H interstitial at the SiO2/Si0.75Ge0.25(001) interface (Si0.75Ge0.25 strained to Si), 0.6 Å into the amorphous SiO2 from interface 1, bonded to 1 Si at charge +1, bonded to 1 Si at charge -1 by TASK (remark: one site in one model; shallow levels aren't counted; includes a wider rearrangement of the stack; its rebonding leaves an atom further out short of a bond) -> stable charge with the Fermi level at the VBM of Si0.75Ge0.25 1 e, stable charge with the Fermi level at the CBM of Si0.75Ge0.25 0.00 e